{"formula": "CO2* → CO* + O* on Rh(100)", "xc": "rev-vdW-DF2", "transition-state O–C bond length for the bond being broken [angstrom]": 1.75, "magnitude of the TS imaginary frequency with the slab atoms held fixed [1/cm]": 437, "net adsorbate charge at the transition state from Bader analysis [e]": -0.82, "E_ZPE(TS) − E_ZPE(IS) [eV]": -0.05}